Calculated properties

Q: What does r2SCAN+U give for AlCr2Ta3O12 (space group I4_1md, No. 109)?
A: The volume per atom is 10.7 Å³/atom.

Q: What does r2SCAN+U give for TlMoF6 (space group Immm, No. 71)?
A: The volume per atom is 25.8 Å³/atom.

Task: estimate the r2SCAN result for TlCu2I3 (space group Cmcm, No. 63).
Answer: volume per atom 32.7 Å³/atom

Q: What does r2SCAN+U give for NiCoF6 (space group R-3)?
A: The volume per atom is 10.9 Å³/atom.

Q: What does r2SCAN+U give for NiBO3 (space group R-3, No. 148)?
A: The volume per atom is 8.3 Å³/atom.

Task: estimate the r2SCAN result for LiVO2 (space group P6_3mc, No. 186).
Answer: volume per atom 8.8 Å³/atom

Q: What does r2SCANh give for ZnBe2N2 (space group P42/nmc)?
A: The volume per atom is 8.3 Å³/atom.

Task: estimate the r2SCAN result for LiMnF4 (space group P2_1/c, No. 14).
Answer: volume per atom 10.9 Å³/atom

Task: estimate the r2SCAN result for LiNdMnGe2 (space group I-4m2, No. 119).
Answer: volume per atom 19.1 Å³/atom

Task: estimate the r2SCAN+U result for NiTiF6 (space group R-3).
Answer: volume per atom 12.6 Å³/atom

Q: What does r2SCAN give for Ba2ThF8 (space group I4/mmm, No. 139)?
A: The volume per atom is 20.6 Å³/atom.

Task: estimate the r2SCAN result for U3AsP3 (space group R3c).
Answer: volume per atom 21.1 Å³/atom